DFT results

PET-MAD-S 1.6 (machine-learned potential) predicts that Ta6SnAu in Pm-3 has a Ta3Sn–Ta3Au mixing energy (Pm-3n endmembers as reference) of 18.66 meV/atom.